First-principles data

1. tetragonal Fe2MoV (P4/mmm): r²SCAN+SOC MAE per unit volume 0.31 MJ/m³, MAE 0.034 meV per magnetic atom, μ₀H_a 1.1 T, hardness parameter κ 0.85, theoretical limit of the magnetic energy product (BH)_max 106 kJ/m³